DFT results

[r2SCAN+rVV10] clean Cu(111) surface, band of the skeletal bend at CH bonded to two C (mixed with the skeletal bend at CH bonded to two C and Cu; skeletal bend at C bonded to two C and N; the highest in wavenumber of 5 such; one mode per cell) at the reacting site after the step aniline → NHPh* + H* (aniline dissociates at a bond to H), 0.9 nm² per periodic cell (remark: not checked against measurements; the product may have lower forms): IR intensity per cell with the field normal to the surface = 0.3 km/mol
[ωB97M-V//ωB97X-D3(BJ)] protolytic cleavage of a ligand from TiI4 by HN(CH3)2 yielding Ti(N(CH3)2)I3 and HI in the gas phase (remark: this method missed its lab check on activation energies): Δ‡H at 298 K (singlet PES, referenced to separated reactants) = 27.4 kJ/mol
[transition-state theory on optB88-vdW//r2SCAN+rVV10] bare amorphous HfO2, MoCl5 adsorbed on a full inhibitor layer of butanethiol (bound by BuSH → C4H9S* + H*; 0.8 per nm²), 1.19 nm² cell, gas at 10 Pa (remark: not checked against measurements; one patch of a glass that a learned potential made; with estimated vibrations): log10 θ_eq of the intact molecule at 400 °C, neglecting reactions = 0.0
[PBE0-D3(BJ) on r2SCAN+rVV10 geometries] hydrogenated silicon nitride glass (SiN:H, H atomic fraction 20%) represented by Si44N62H26, one Ne atom, in a ring of 9 Si and 9 N atoms at the bottleneck of a single cell, with a closest contact of 2.04 Å (Ne–H), centered 1.67 Å from the nearest atom in the unperturbed amorphous structure (remark: not checked against measurements; the glass is a bond-switching model): overall permeation barrier along the optimal minimum-energy path (MEP) through the glass, referenced to the isolated gas species = 0.54 eV, diffusion barrier (highest point on the lowest-barrier path through the glass, relative to the lowest-energy site) = 0.64 eV
[scalar-relativistic LDA] isolated Ir⁰–Ir⁰ atom pair, lowest-energy spin-unrestricted solution found (remark: unlike r2SCAN's): difference between the numbers of majority- and minority-spin electrons at 0.9 Å = 2, difference between the numbers of majority- and minority-spin electrons at 1.8 Å = 0.00
[transition-state theory on r2SCAN+rVV10] α-cristobalite SiO2(101) with a surface OCH3 density of 4.9 nm⁻², reaction BuSH → SBu* + H* (by S-H scission, opening one of the surface's Si-O bonds; BuSH = butanethiol), lateral cell area 1.63 nm², under 10 Pa of gas (remark: this method missed its lab check on sticking probabilities; the product can fall back, so it assumes a further step that takes 1 s; with estimated vibrations): log₁₀ of the net reaction rate per surface site (s⁻¹) at 150 °C, side reactions ignored = -28.0, log₁₀ of the net reaction rate per surface site (s⁻¹) at 250 °C, side reactions ignored = -25.5, log₁₀ of the net reaction rate per surface site (s⁻¹) at 350 °C, side reactions ignored = -23.8, log₁₀ of the net reaction rate per surface site (s⁻¹) at 450 °C, side reactions ignored = -22.5
[optB86b-vdW] 5-layer MoS2 slab with the stacking sequence AbA-BcB-AbA-BaB-AbA, registry given bottom first, anions in caps (remark: not checked against measurements): mean on-site electrostatic potential of layer 2 with respect to that of layer 1 (layers labeled from the bottom) = -48.6 mV, mean on-site electrostatic potential of layer 3 with respect to that of layer 2 (layers labeled from the bottom) = 56.3 mV, mean on-site electrostatic potential of layer 4 with respect to that of layer 3 (layers labeled from the bottom) = -0.3 mV, mean on-site electrostatic potential of layer 5 with respect to that of layer 4 (layers labeled from the bottom) = -7.6 mV
[CCSD(T)//PBE0-D3(BJ)] the gas-phase reaction WOI4 → WOI3 + I (remark: not checked against measurements): reaction enthalpy at 298 K = 115.1 kJ/mol
[DFT-r2SCAN] RuAl(110)/WC-type TaN(0001) CSL heterointerface (Ta-terminated TaN) with interstitial H, lowest-energy interstitial position, area per solute 1.51 nm², commensurate at 6:10 surface cells, twist angle of 24.7°, in-plane strains of 1.6% and -0.5% in TaN (remark: not checked against measurements; an idealized interface, with no sites tried inside the TaN): energy of the segregated solute minus that of the solute at an interstitial site in bulk RuAl = -0.42 eV
[RPBE//r2SCAN+rVV10] fluorinated wurtzite ZnO(10-10) with 11.9 F/nm², ligand transfer F* + SOCl2 → Cl* + SOFCl, which hands Cl to a top Zn atom (originally bonded to 4 F and 1 O), 1.34 nm² slab cell (remark: not checked against measurements; the product has a lower form; the surface is metastable, as it has a lower form): E_rxn, isolated reactants to isolated products = 1.12 eV, energy of the desorbed gaseous product relative to its adsorbed state = -0.31 eV
[DFT-PBEsol] amorphous Si3N4 with 4.3 NH2 and 4.3 NH per nm², band of the symmetric N-H stretch of hydrogen-bonded NH2 bonded to Si (mixed with the antisymmetric N-H stretch of weakly hydrogen-bonded NH2 bonded to Si; one mode per cell), 1.2 nm² cell (remark: one small patch, and a learned potential made the glass): mean length of the bonds involved in the stretch = 1.021 angstrom
[DFT-HSE06] 4H-SiC, point defect Sb_C, polytype: 4H, site: C (hexagonal), charge: +1 e (remark: from a small supercell, whose images affect the defect strongly): Sb–Si distance to the 3 nearest Si neighbors = 2.28 angstrom, harmonic antimony–silicon stretch constant for the 3 closest silicon atoms = 19.7 eV/Å², Sb–Si distance (4th nearest Si atom) = 2.30 angstrom, k_stretch(Sb–Si) for the 4th nearest Si = 17.9 eV/Å²
[DFT-PBEsol] TaC (space group Fm-3m), S randomly substituted for C, 24% of C sites, equivalent to 12.0 per 100 total lattice sites: density of states at the Fermi level = 0.36 states/(eV atom)
[r2SCAN+rVV10] otherwise clean Ge(001)-2×1, band of the bend of GeH bonded to three Ge (2 modes per cell) at the reacting site before the step I* + H* → HI(g) (at facing atoms of two dimer rows (Ge-I and Ge-H)), 2.6 nm² cell (remark: not checked against measurements; this method's intensities are noisy on Si and Ge, and weak ones by twofold or more): IR intensity per cell with the field normal to the surface = 0.1 km/mol
[RPBE on r2SCAN+rVV10 geometries] ferroelectric Pca2_1 Hf0.5Zr0.5O2(001) film sandwiched between W(110) electrodes under short-circuit conditions, 8 cation planes thick, ordered alloy, bcc W strained to fit the film, single domain, polarization counted from cubic fluorite, with Si in place of all the outermost cations at its top interface (remark: not checked against measurements; an interface reacted): difference in electron barrier height averaged over both contacts (upward minus downward polarisation) = -0.45 eV, energy of the up-polarized state relative to the down-polarized state = 0.29 J/m2
[ωB97M-V/SMD//B3LYP-D4] transition state in the aqueous cleavage of the Si-O bond of Si(CH3)3-OSi(CH3)3 by water, 3 further explicit waters, in pure water, direct path with no adduct; at this point: Si-O forms, Si-O breaks and 4 H transfers: Wiberg bond order (WBO) of the silicon–oxygen bond to the leaving group = 0.42, intrinsic atomic orbital partial charge on the central silicon atom = 1.50 e, partial charge on the leaving oxygen from intrinsic atomic orbital analysis = -0.98 e, Wiberg bond index of the forming Si–O bond = 0.44